ScTe in P63/mmc, point defect Nb_Sc, 1 out of 16
functional: HSE06 hybrid DFT
mean density of states in a window of roughly ±0.4 eV centred on E_F: 0.468 states/eV per atom

HfTi4NbN6 in P4mm
functional: HSE06 hybrid DFT
mean density of states in a window of roughly ±0.4 eV centred on E_F: 0.312 states/eV per atom

Ti5RbSe8 in C2/m, point defect V_Ti (q = 0) (site 3 of 3), 28-atom supercell
functional: HSE06 hybrid DFT
mean density of states in a window of roughly ±0.4 eV centred on E_F: 0.339 states/eV per atom

fct PtCo, point defect Cr_Pt, dopant: Cr, 25%
functional: HSE06 hybrid DFT
mean density of states in a window of roughly ±0.4 eV centred on E_F: 0.403 states/eV per atom
spin polarization near the Fermi level: -20.09 %
net magnetic moment of the simulation cell (spin only): 13.27 μ_B
maximum local spin moment: 3.612 μ_B

Al3Cu2Co2 in Cm
functional: r2SCAN meta-GGA
mean density of states in a window of roughly ±0.4 eV centred on E_F: 0.431 states/eV per atom
spin polarization near the Fermi level: -37.40 %
maximum local spin moment: 1.418 μ_B

PtRuHfSi2 in I-4m2
functional: r2SCAN meta-GGA
mean density of states in a window of roughly ±0.4 eV centred on E_F: 0.338 states/eV per atom

Sn4AuNi2 in R-3m
functional: SCAN
mean density of states in a window of roughly ±0.4 eV centred on E_F: 0.352 states/eV per atom

Sc3RuAg2 in P4/mmm
functional: r2SCAN+rVV10
mean density of states in a window of roughly ±0.4 eV centred on E_F: 0.635 states/eV per atom